First-principles data

With transition-state theory on RPBE with PBEsol's prefactor, we obtain for an isolated Mg adatom at the B-type step (triangular microfacet) on Rh(111) (remark: the same calculation in r2SCAN+rVV10 missed its lab check on barriers; only a scale, as the barrier is under 3 kT) an intralayer hop rate per path on the terrace, 100 °C of 2.3e+11 s⁻¹, an intralayer hop rate per path on the terrace, 250 °C of 4.6e+11 s⁻¹ and an intralayer hop rate per path on the terrace, 400 °C of 6.8e+11 s⁻¹.